Computed values

HSE06 run on Si2N2O [Cmc2_1], vacancy–H complex (V_N–H_i), charge +1, spin 1/2, about C1 symmetry, nucleus: Si with 1 O at 1.66 Å and 3 N at 1.71 to 1.72 Å, 3.1 Å from the atom with the most spin (remark: this charge is never the stable one; the isotropic part lacks core polarization) finished: principal ²⁹Si hyperfine value (smallest in size) = -13.9 MHz, principal ²⁹Si hyperfine value (middle in size) = -13.9 MHz, principal ²⁹Si hyperfine value (largest in size) = -18.3 MHz
HSE06 run on Si, As–Zn complex (As_Si–Zn_Si), charge 0, spin 1/2, about Cs symmetry, nucleus: Si with 4 Si at 2.35 to 2.36 Å, 3.81 Å from the atom with the most spin, mean of 2 alike, the higher in isotropic coupling's size of 2 such (remark: the isotropic part lacks core polarization) finished: principal ²⁹Si hyperfine value (smallest in size) = -3.60 MHz, principal ²⁹Si hyperfine value (middle in size) = -3.71 MHz, principal ²⁹Si hyperfine value (largest in size) = -12.0 MHz